First-principles data

Crystal & Symmetry & System & Theory & Result \\
\hline
O$_7$Ti$_4$ & P1 & gap: own, wavelength: 589, thickness: 30 & r²SCAN+U with independent particles and r²SCAN+U's gap & polarization anisotropy of the absorption onset 0.02 eV; optical absorption coefficient α at 589 nm 4.36 per μm; theoretical maximum solar cell efficiency for a film 30 nm thick 7.3 %; ε$_∞$ (IPA) 8.95 \\
AlGa$_2$LiMg$_6$Te$_9$ & Cm & gap: HSE06, wavelength: 589, thickness: 500 & r²SCAN+rVV10 with independent particles and HSE06's gap & polarization anisotropy of the absorption onset 1.71 eV; optical absorption coefficient α at 589 nm 4.91 per μm; theoretical maximum solar cell efficiency for a film 500 nm thick 23.7 %; ε$_∞$ (IPA) 6.26 \\